DFT results

Within HSE06, Y_Al–V_N in 2H-AlN (charge -1, spin 1, about Cs symmetry, nucleus: Al with 3 N at 1.90 to 1.95 Å, 2.85 Å from the atom with the most spin) (remark: the ground state is unsure; the isotropic part lacks core polarization) is found to have an isotropic hyperfine parameter a for ²⁷Al of 138 MHz and a ²⁷Al anisotropic hyperfine constant b (A∥ = a + 2b) of 9.51 MHz.